Computed values

[LAK ΔSCF on r2SCAN geometries] metal-insulator-metal stack of monoclinic (010) HfO2 with (001) TiN electrodes, Hf atom (bonded to 5 O at 1.96 to 2.29 Å, 1 H at 2.07 Å and 1 N at 2.29 Å; bonded to the added H; 2.5 Å into the monoclinic HfO2(010) from the electrode's outer plane) at interstitial H (1.7 Å into the monoclinic HfO2(010) from the electrode's outer plane) in a stack (remark: atoms' shifts narrowly missed their lab check; one small model of the interface; the stack has a lower, rebuilt form; includes a wider rearrangement of the stack; atoms move off their sites; a final state screened by an electron from the metal, up to 1 eV under the poorly screened one; the oxide's binding energies are probably too high): Hf 4f chemical shift with respect to HfF4 vapour (solid's binding energy from the Fermi level, vapour's from the vacuum level) = -8.23 eV